{"formula": "HfSe₆TaZr", "case": "Bi_Se center (next to 2 Ta and 1 Zr) in a sheet, substitution level 1/18", "xc": "MACE-MPA-0 (machine-learned potential)", "substitution energy [eV]": 2.01}
{"formula": "AlInSb₂", "sg": "R3m, rhombohedral", "case": "Ge_Al center, +0.75% biaxial strain in the (0001) plane (cubic {111}), 1 in 7 substituted", "xc": "PBEsol+D3", "remark": "doubtful: it includes the strain energy of another functional's geometry", "substitution energy [eV]": 1.01}
{"formula": "Al₂AsP", "sg": "R3m, rhombohedral", "case": "Se_As center, +1.5% biaxial strain in the (0001) plane (cubic {111}), 1 in 7 substituted", "xc": "r2SCAN+D3(BJ)", "remark": "doubtful: it includes the strain energy of another functional's geometry", "substitution energy [eV]": 0.52}
{"formula": "AlAsIn₂Sb₂", "sg": "Cm, monoclinic", "case": "Hg_Al center, substitution level 1/5", "xc": "PET-OMat-S (machine-learned potential)", "substitution energy [eV]": 0.87}
{"formula": "CdS₃Sn", "sg": "R32, rhombohedral", "case": "Bi_Sn center, substitution level 1/6", "xc": "GGA-PBEsol", "substitution energy [eV]": 0.97}
{"formula": "TiSnS2Te2", "sg": "P3m1", "case": "Cl substituting for S (next to 3 Sn), 1 in 8", "xc": "r2SCAN+D3(BJ)", "substitution energy [eV]": -0.04}
{"formula": "BaGeHgSe₄", "sg": "Ama2, orthorhombic", "case": "B_Ge center, substitution level 1/4", "xc": "GGA-PBE", "substitution energy [eV]": 1.50}
{"formula": "HfO₈Zr₃", "sg": "Pmm2, orthorhombic", "case": "Y_Zr center (site 2 of 2), substitution level 1/6", "xc": "GGA-PBEsol", "substitution energy [eV]": 2.21}